Calculated properties

HSE gives strontium iridium palladium oxide (SrIrPdO6) (#149) a net magnetization of 0.3 μB/atom.